DFT results

[DFT-r2SCAN] hexagonal LaAuSi (No. 194): interband imaginary permittivity ε″ at 3 eV = 12, interband imaginary permittivity ε″ at 5 eV = 9.4
[DFT-r2SCAN] tetragonal PrCo₂B₂C (No. 139): interband imaginary permittivity ε″ at 0.5 eV = 18, interband imaginary permittivity ε″ at 0.75 eV = 33, interband imaginary permittivity ε″ at 1 eV = 30, interband imaginary permittivity ε″ at 1.25 eV = 31, interband imaginary permittivity ε″ at 1.5 eV = 29, interband imaginary permittivity ε″ at 2 eV = 23